According to revPBE, wurtzite SiGe (P63mc) (remark: doubtful: it includes the strain energy of another functional's geometry) has an E − E(Imm2) of 21.01 meV per atom.
At the non-SCC DFTB (tight binding) level, 2H-carborundum (started as wurtzite) shows an E − E(Imm2) of -582.4 meV per atom.
At the PET-OMAD-S (machine-learned potential) level, GeC (germanium carbide) (#194) (remark: doubtful: it includes the strain energy of another functional's geometry) shows an E − E(Imm2) of 437.0 meV per atom.
At the PBEsol level, akimotoite (magnesium metasilicate) shows an E − E(Imm2) of -134.3 meV per atom.
At the rigid-ion Morse (force field) level, ZnSiO₃ (zinc metasilicate) (#44) (started as Cm) shows an E − E(Imm2) of 0.00 meV per atom.
According to r2SCAN+SOC, SnGe (F-43m) (remark: doubtful: it includes the strain energy of another functional's geometry) has an E − E(Imm2) of -42.41 meV per atom.